Simulation summary

| Crystal | Symmetry | Case | Functional | Remark | Result |
|---|---|---|---|---|---|
| CuAl7 | C2/m | - | TM | - | near-Fermi-level density of states (DOS, window half-width ≈ 0.2 eV) 0.376 states/eV per atom |
| Ir2 Zn1 Zr1 | P4/mmm | ε_biax = -1.5% in the (110) plane | HSE06 | - | near-Fermi-level density of states (DOS, window half-width ≈ 0.2 eV) 0.133 states/eV per atom; E(ε) − E(0) 9.076 meV/atom; average in-plane normal stress (+ tensile, − compressive) -6.458 GPa |
| Co1 Rh1 Ta1 | P63/mmc | - | PBEsol | - | near-Fermi-level density of states (DOS, window half-width ≈ 0.2 eV) 0.925 states/eV per atom |
| Cu6 In2 N1 | Fm-3m | - | SG4 | doubtful | near-Fermi-level density of states (DOS, window half-width ≈ 0.2 eV) 0.481 states/eV per atom |
| Co1 Ga1 Mn2 | F-43m | ε_biax = +2.4% in the (001) plane | LDA | doubtful | near-Fermi-level density of states (DOS, window half-width ≈ 0.2 eV) 0.333 states/eV per atom; avg. Fermi velocity vF 1.674 10⁵ m/s; degree of spin polarisation around EF 65.25 %; maximum local spin moment 2.269 μB; E(ε) − E(0) 10.54 meV/atom; average in-plane normal stress (+ tensile, − compressive) 6.608 GPa |
| SrYAl4 | I-4m2 | - | HSE06 | - | near-Fermi-level density of states (DOS, window half-width ≈ 0.2 eV) 0.536 states/eV per atom; stiffness matrix element C11 57.59 GPa; stiffness matrix element C12 67.82 GPa; stiffness matrix element C13 35.91 GPa; stiffness matrix element C33 130.1 GPa; stiffness matrix element C44 38.01 GPa |
| O1 Pb5 Sb2 Te1 | P4/mmm | - | r2SCAN+rVV10 | - | near-Fermi-level density of states (DOS, window half-width ≈ 0.2 eV) 0.113 states/eV per atom |
| C2 Ge1 Si1 Ta4 | P-6m2 | - | PBEsol | - | near-Fermi-level density of states (DOS, window half-width ≈ 0.2 eV) 0.320 states/eV per atom; arithmetic mean of the Voigt and Reuss shear moduli 116.3 GPa; isotropic Young's modulus in the Voigt–Reuss–Hill (VRH) scheme 298.8 GPa; stiffness matrix element C11 329.9 GPa; stiffness matrix element C12 153.0 GPa; stiffness matrix element C13 196.3 GPa |
| BaAuIn3 | I4mm | -2% biaxial strain in the (110) plane | HSE06 | - | near-Fermi-level density of states (DOS, window half-width ≈ 0.2 eV) 0.358 states/eV per atom; E(ε) − E(0) 5.608 meV/atom; average in-plane normal stress (+ tensile, − compressive) -1.616 GPa |
| Sc2SbTe | P-6m2 | on the lattice of Sc2SbSe | LDA | - | near-Fermi-level density of states (DOS, window half-width ≈ 0.2 eV) 0.496 states/eV per atom; avg. Fermi velocity vF 4.538 10⁵ m/s |
| Al1 As2 In2 N1 | P3m1 | - | LAK | - | near-Fermi-level density of states (DOS, window half-width ≈ 0.2 eV) 0.089 states/eV per atom |
| Co1 Ni1 Sn4 | R-3m | - | BEEF-vdW | - | near-Fermi-level density of states (DOS, window half-width ≈ 0.2 eV) 0.482 states/eV per atom |